DFT results

r²SCAN gives Cu2Cr3TaS8 (Pmma) a states at the Fermi level per eV per atom of its element (Cu 3d) of 0.31, a states at the Fermi level per eV per atom of its element (Cr 3d) of 0.15, a states at the Fermi level per eV per atom of its element (Ta 5d) of 0.35 and a states at the Fermi level per eV per atom of its element (S 3p) of 0.21.

r²SCAN gives Cu6Zn2Al (C2/m) a field gradient Vzz (Zn) of -0.26 ×10²¹ V/m², a field gradient's asymmetry (Zn) of 0.79, a quadrupole coupling size (Zn) of 0.766 MHz, a highest NQR line (Zn) of 0.210 MHz, a field gradient Vzz (Al) of -0.46 ×10²¹ V/m² and a field gradient's asymmetry (Al) of 0.26.

r²SCAN predicts that H1 Ho1 Se1 (P-6m2, #187) has a field gradient Vzz (H) of -0.50 ×10²¹ V/m², a field gradient's asymmetry (H) of 0.00, a quadrupole coupling size (H) of 0.035 MHz, a highest NQR line (H) of 0.026 MHz, a field gradient Vzz (Se) of 4.73 ×10²¹ V/m² and a field gradient's asymmetry (Se) of 0.00.

r²SCAN gives K3Mo4O13F·3H2O (P-1, #2) a volume of 13.1 Å³/atom.

r²SCAN predicts that SrGaGe3 (P21/m) has a volume of 23.9 Å³/atom.

r²SCAN predicts that Au3 Cu1 Sc2 (P4mm, #99) has a states at the Fermi level per eV per atom of its element (Sc 3d) of 0.46, a states at the Fermi level per eV per atom of its element (Cu 3d) of 0.027 and a states at the Fermi level per eV per atom of its element (Au 5d) of 0.030.

r²SCAN predicts that Au3 Ga2 Pd3 (P-62m, #189) has an interband ε2 (3 eV) of 10 and an interband ε2 (5 eV) of 6.5.

r2SCAN+U+rVV10 gives Cl5 In1 Mg1 Mn1 (C2/c, #15) a mean spins with what they induce (Mn) of 5 μB.

HSE06 predicts that Ba1 Nb1 O8 V2 (C2/m, #12) has a calculated gap of one spin of 4.51 eV.

r2SCAN+rVV10 gives F6 H8 N2 Ti1 (P-3m1, #164) an electrons per atom (filled shells, F 2p) of 5.6 and a band centre from the valence band top (filled shells, F 2p) of -1.13 eV.

r²SCAN predicts that Al1 C2 Cr4 In1 (P-6m2, #187) has a site moments (In) of -0.09 μB and a site moments (Al) of 0.10 μB.

r2SCAN+rVV10 gives Cl6 Ga1 Hf1 In1 (P312, #149) an electron density of states mass of 7.4 m_e, an effective density of conduction states at 300 K of 5e+20 per cm³, a distance to the next conduction band of 0.07 eV, a hole mass of 1.5 m_e, a hole density of states mass of 2.3 m_e and an effective density of valence states at 300 K of 8.7e+19 per cm³.